Task: estimate the PET-OMAD-S (machine-learned potential) result for MgPb2S5Sn2 (space group R3m) (at 4 GPa).
Answer: volume 21.8 Å³/atom

Task: estimate the HSE06 result for Ag5AsSc (space group P4/mmm) (on the lattice of ScPd5As).
Answer: computed band gap 0.00 eV

Q: What does PBE0 give for lutetium(III) telluride (space group R-3m)?
A: The onset of strong absorption (10 per μm) is 3.194 eV, the reflectance at 589 nm is 23.26 %, the refractive index at 589 nm is 2.863, the extinction coefficient at 589 nm is 0.000, the refractive index at 193 nm is 2.012 and the extinction coefficient at 193 nm is 1.970.

Task: estimate the PBEsol result for GdNbO4 (space group C2/c) (+2% uniaxial strain along [010]) (remark: doubtful).
Answer: mean electron effective mass 3.41 m_e

Q: What does r2SCAN+rVV10 give for Al4MnNi2 (space group R-3m)?
A: The net magnetic moment is 0.47 μB/atom.

Q: What does HSEsol give for rubidium azide (space group R-3m)?
A: The computed smallest direct gap is 5.567 eV.

Task: estimate the r2SCAN result for HfO5W (space group C2/m) (Cm order with 71% unlike pairs) (remark: doubtful).
Answer: energy relative to the Pm order -44.42 meV/atom

Task: estimate the HSEsol result for InRu2Y3 (space group P4/mmm) (+2% uniaxial strain along [100], other dimensions held).
Answer: density of states within about 0.2 eV of the Fermi level 0.404 states/eV per atom, energy relative to the unstrained cell 4.713 meV/atom and uniaxial stress, positive in tension 3.631 GPa